Calculated properties

Q: What does r2SCAN+rVV10 give for Ga,Ta co-doped antipolar orthorhombic Pbca Hf0.5Zr0.5O2 with 6.25% Ga and 6.25% Ta on the cation sites (stress-free, one quasi-random Hf14Zr14Ga2Ta2O64 cell)?
A: The effective coordination number (ECN) of Ta is 6.7, the mean bond length at Ta sites is 2.046 Å, the effective coordination number (ECN) of O is 3.4 and the mean bond length at O sites is 2.124 Å.